Calculated properties

Calculations on gaseous TaCl4(OMe) (name: tetrachloro(methoxo)tantalum) with G0W0@ωB97X-D3(BJ)//ωB97X-D3(BJ) (remark: not checked against measurements) yield a binding energy of occupied level 13 (counted from the highest, with levels of like energy grouped) of 24.5 eV, a binding energy of occupied level 14 (counted from the highest, with levels of like energy grouped) of 25.1 eV and a binding energy of occupied level 15 (counted from the highest, with levels of like energy grouped) of 31.6 eV.
Calculations on gaseous GeH(vinyl) (name: hydrido(vinyl)germanium) with binary-encounter-Bethe (BEB) theory on G0W0 levels//ωB97X-D3(BJ) (remark: not checked against measurements) yield a total electron-impact ionization cross section at 10 eV of 0.290 Å², a total electron-impact ionization cross section at 12 eV of 1.11 Å², a total electron-impact ionization cross section at 15 eV of 2.54 Å², a total electron-impact ionization cross section at 20 eV of 4.81 Å², a total electron-impact ionization cross section at 30 eV of 7.77 Å² and a total electron-impact ionization cross section at 50 eV of 9.65 Å².